Crystal  Space group  System  Method  Electron effective mass m* [mₑ]
YAl5B2N8  P3m1  -  DFT (r2SCAN)  0.56
indium gallium sulfide InGaS₃  P6₁  pressure: 3 GPa  DFT (PBEsol)  0.21